Computed values

- Hf₂Se [No. 194]: DFT-PBEsol elastic stiffness constant C33 270.3 GPa, elastic stiffness constant C44 99.42 GPa, Voigt-Reuss-Hill Poisson ratio ν_VRH 0.253, polycrystalline P-wave velocity 4.370 km/s, polycrystalline shear wave velocity 2.512 km/s, θ_D^el 304.6 K
- ZnSnSe3 [R-3]: DFT-PBEsol elastic stiffness constant C33 23.65 GPa, elastic stiffness constant C44 4.69 GPa, Voigt-Reuss-Hill Poisson ratio ν_VRH 0.308
- AlW₆Mo [No. 166]: DFT-PBEsol elastic stiffness constant C33 479.1 GPa, elastic stiffness constant C44 108.6 GPa, Voigt-Reuss-Hill Poisson ratio ν_VRH 0.319, polycrystalline P-wave velocity 5.185 km/s, polycrystalline shear wave velocity 2.675 km/s, θ_D^el 357.8 K
- PdTi₆Se₂ [No. 189]: DFT-HSE06 elastic stiffness constant C33 225.3 GPa, elastic stiffness constant C44 81.87 GPa, Voigt-Reuss-Hill Poisson ratio ν_VRH 0.280, polycrystalline P-wave velocity 6.256 km/s, polycrystalline shear wave velocity 3.456 km/s, θ_D^el 454.9 K
- CuCoBa₂N [No. 123], on the lattice of Ba2CoAuN: DFT-PBEsol elastic stiffness constant C33 239.8 GPa, elastic stiffness constant C44 16.91 GPa, Voigt-Reuss-Hill Poisson ratio ν_VRH 0.283, polycrystalline P-wave velocity 4.007 km/s, polycrystalline shear wave velocity 2.205 km/s, θ_D^el 259.4 K
- Ag₃RhBa₄ [No. 166]: DFT-HSE06 elastic stiffness constant C33 46.73 GPa, elastic stiffness constant C44 12.35 GPa, Voigt-Reuss-Hill Poisson ratio ν_VRH 0.347, polycrystalline P-wave velocity 2.436 km/s, polycrystalline shear wave velocity 1.178 km/s, θ_D^el 123.4 K
- V₂C [No. 164]: DFT-PBEsol elastic stiffness constant C33 473.5 GPa, elastic stiffness constant C44 55.43 GPa, Voigt-Reuss-Hill Poisson ratio ν_VRH 0.317, polycrystalline P-wave velocity 7.870 km/s, polycrystalline shear wave velocity 4.071 km/s, θ_D^el 618.3 K; vs lab value: V2C (phase not stated): Debye temperature 490 K (calorimetric, low-temperature specific heat)
- TiCsS₂ [No. 160]: DFT-PBEsol elastic stiffness constant C33 139.6 GPa, elastic stiffness constant C44 33.77 GPa, largest single-site spin moment (m_max) 0.214 μ_B, Voigt-Reuss-Hill Poisson ratio ν_VRH 0.226, polycrystalline P-wave velocity 4.674 km/s, polycrystalline shear wave velocity 2.782 km/s
- Cu₃IrSc₄ [No. 123]: DFT-HSE06 elastic stiffness constant C33 142.0 GPa, elastic stiffness constant C44 60.86 GPa, Voigt-Reuss-Hill Poisson ratio ν_VRH 0.285, polycrystalline P-wave velocity 5.065 km/s, polycrystalline shear wave velocity 2.780 km/s, θ_D^el 357.7 K
- AlAuGeSe₄ [No. 82]: DFT-r2SCAN elastic stiffness constant C33 62.29 GPa, elastic stiffness constant C44 25.98 GPa, Voigt-Reuss-Hill Poisson ratio ν_VRH 0.283, polycrystalline P-wave velocity 3.435 km/s, polycrystalline shear wave velocity 1.889 km/s, θ_D^el 214.6 K
- Au₃BaSi [No. 129]: DFT-PBEsol elastic stiffness constant C33 125.5 GPa, elastic stiffness constant C44 34.21 GPa, Voigt-Reuss-Hill Poisson ratio ν_VRH 0.373, polycrystalline P-wave velocity 3.201 km/s, polycrystalline shear wave velocity 1.439 km/s, θ_D^el 172.4 K
- AlY₄S₃ [No. 139], on the lattice of Y4InS3: HSEsol elastic stiffness constant C33 190.5 GPa, elastic stiffness constant C44 36.82 GPa, Voigt-Reuss-Hill Poisson ratio ν_VRH 0.220, polycrystalline P-wave velocity 5.697 km/s, polycrystalline shear wave velocity 3.414 km/s, θ_D^el 397.5 K
- ordered Sn₀.₁₂₅Si₀.₈₇₅ [No. 115]: DFT-r2SCAN elastic stiffness constant C33 150.4 GPa, elastic stiffness constant C44 71.26 GPa, Voigt-Reuss-Hill Poisson ratio ν_VRH 0.220, Vickers hardness H_V from an empirical formula 9.106 GPa, polycrystalline P-wave velocity 7.463 km/s, polycrystalline shear wave velocity 4.472 km/s
- Lu₂AsTe [No. 194]: DFT-PBEsol elastic stiffness constant C33 136.4 GPa, elastic stiffness constant C44 73.49 GPa, Voigt-Reuss-Hill Poisson ratio ν_VRH 0.237, polycrystalline P-wave velocity 3.962 km/s, polycrystalline shear wave velocity 2.325 km/s, θ_D^el 265.3 K
- CoCrGe [No. 189]: DFT-PBEsol elastic stiffness constant C33 305.9 GPa, elastic stiffness constant C44 90.10 GPa, largest single-site spin moment (m_max) 1.935 μ_B, Voigt-Reuss-Hill Poisson ratio ν_VRH 0.305, polycrystalline P-wave velocity 6.047 km/s, polycrystalline shear wave velocity 3.201 km/s
- Ba₅Si [No. 123]: DFT-PBEsol elastic stiffness constant C33 15.18 GPa, elastic stiffness constant C44 8.50 GPa, Voigt-Reuss-Hill Poisson ratio ν_VRH 0.263, polycrystalline P-wave velocity 2.237 km/s, polycrystalline shear wave velocity 1.270 km/s, θ_D^el 115.8 K
- Li₂CsCl₃ [No. 115]: DFT-HSE06 elastic stiffness constant C33 27.44 GPa, elastic stiffness constant C44 14.09 GPa, Voigt-Reuss-Hill Poisson ratio ν_VRH 0.287, polycrystalline P-wave velocity 3.608 km/s, polycrystalline shear wave velocity 1.973 km/s, θ_D^el 222.2 K
- SnB2O3F2 [P31m]: DFT-HSE06 elastic stiffness constant C33 50.66 GPa, elastic stiffness constant C44 24.74 GPa, Voigt-Reuss-Hill Poisson ratio ν_VRH 0.208, polycrystalline P-wave velocity 5.325 km/s, polycrystalline shear wave velocity 3.235 km/s, θ_D^el 481.8 K
- Sn₂Ge₃C [No. 156]: DFT-PBEsol elastic stiffness constant C33 153.7 GPa, elastic stiffness constant C44 34.55 GPa, Voigt-Reuss-Hill Poisson ratio ν_VRH 0.270, Vickers hardness H_V from an empirical formula 5.700 GPa, polycrystalline P-wave velocity 4.540 km/s, polycrystalline shear wave velocity 2.549 km/s
- TiCdK₂O₄ [No. 82]: DFT-HSE06 (remark: doubtful: it relaxed to a cell whose proportions differ from the given one's by over 8%) elastic stiffness constant C33 42.45 GPa, elastic stiffness constant C44 26.68 GPa, Voigt-Reuss-Hill Poisson ratio ν_VRH 0.357, polycrystalline P-wave velocity 4.400 km/s, polycrystalline shear wave velocity 2.077 km/s, θ_D^el 266.4 K
- SnInSc₄C₂ [No. 187], on the lattice of Ti4InSnC2: DFT-r2SCAN elastic stiffness constant C33 391.8 GPa, elastic stiffness constant C44 107.7 GPa, Voigt-Reuss-Hill Poisson ratio ν_VRH 0.303, polycrystalline P-wave velocity 7.428 km/s, polycrystalline shear wave velocity 3.952 km/s, θ_D^el 533.7 K
- IrPb₆O [No. 162]: DFT-PBEsol elastic stiffness constant C33 61.84 GPa, elastic stiffness constant C44 3.72 GPa, Voigt-Reuss-Hill Poisson ratio ν_VRH 0.426, polycrystalline P-wave velocity 2.204 km/s, polycrystalline shear wave velocity 0.793 km/s, θ_D^el 90.83 K
- Mo₅VTa₂ [No. 139]: DFT-r2SCAN elastic stiffness constant C33 427.4 GPa, elastic stiffness constant C44 79.81 GPa, Voigt-Reuss-Hill Poisson ratio ν_VRH 0.326, polycrystalline P-wave velocity 5.682 km/s, polycrystalline shear wave velocity 2.885 km/s, θ_D^el 383.3 K
- Zr₆C [No. 162]: DFT-PBEsol elastic stiffness constant C33 175.1 GPa, elastic stiffness constant C44 42.01 GPa, Voigt-Reuss-Hill Poisson ratio ν_VRH 0.304, polycrystalline P-wave velocity 5.133 km/s, polycrystalline shear wave velocity 2.722 km/s, θ_D^el 331.3 K